DFT results

compound	symmetry	method	result
ZrBeN2	Pnma	DFT (r2SCAN)	volume 9 Å³/atom
FeOBr	Pca21	r2SCAN+U+rVV10	volume 22 Å³/atom
CsP2N3F2	Pmn21	hybrid DFT (HSE06)	calculated least direct gap 5.05 eV
Nb2CuCS2	P3m1	DFT (r2SCAN)	formation energy -0.9 eV/atom
BeCO3	P3121	DD-RSH-CAM	calculated band gap 11.1 eV
K2Ba5Sb4	P-42m	hybrid DFT (HSE06)	calculated band gap 1.6 eV
FeCuF5	P-1	DFT (PBE)	net magnetic moment 0.0 μB/atom
Li3FeO6	P-4c2	DFT (PBE)	formation energy -1.3 eV/atom
HfThN3	Cmce	DFT (r2SCAN)	density 9.67 g/cm³; energy above competing phases 283 meV/atom; cohesive energy 6.81 eV/atom
Al2PbO4	P1	DFT (PBE)	calculated least direct gap 3.79 eV
LiNaO	C2/m	DFT (r2SCAN)	volume 11 Å³/atom
Lu2SrO4	Pnma	r2SCANh	calculated band gap 5.0 eV